First-principles data

compound  method  remark  log10 k (through-sheet barrier-crossing rate k in s⁻¹ per opening, from gas at 1 bar, 25 °C)  log10 k (through-sheet barrier-crossing rate k in s⁻¹ per opening, from gas at 1 bar, 400 °C)
one He atom on free-standing pristine monolayer 1T-PtSe2  transition-state theory on rev-vdW-DF2 on r2SCAN+rVV10 geometries  not checked against measurements; bonds of the sheet break open; rough, by a factor of ten or more; no tunnelling  -62.4  -23.9